- SiO2 (space group Cc), Br substituting for O (site 2 of 4), 1 in 24: HSE mean distance from the doped site to its 2 nearest neighbours 2.457 Å, change in volume per atom 3.372 %
- orthorhombic MgSiN2 (space group Pna21), Se substituting for N (site 2 of 2), 3.12% Se: HSE (remark: doubtful: the result may have an error that comes from the set-up or the analysis) mean distance from the doped site to its 2 nearest neighbours 2.323 Å
- H4CrO2Cl2 (space group C2/m), S_O center, 1 in 6: GGA-PBEsol (remark: not the ground state) mean distance from the doped site to its 2 nearest neighbours 1.378 Å
- Zr3InC (space group Pm-3m), Nb_Zr center, 16.7% Nb: r²SCAN mean distance from the doped site to its 2 nearest neighbours 2.144 Å, change in volume per atom -2.394 %